Simulation summary

r²SCAN predicts that an O atom (bonded to 4 In; 2.29 Å from the defect) at interstitial H (charge -1; as H on metal; nearest metals In at 1.9 Å, In at 1.9 Å, In at 2.5 Å, In at 2.8 Å and Zn at 3.3 Å) in amorphous InGaZnO_x (In/Ga/Zn molar ratio 5/1/3) (remark: such values missed their lab check; a learned potential made the glass; usually not the lowest form at this charge; the sign means little, as η is near 1) has a quadrupole coupling C_Q of ¹⁷O of 3.30 MHz and a field-gradient asymmetry η of 0.98.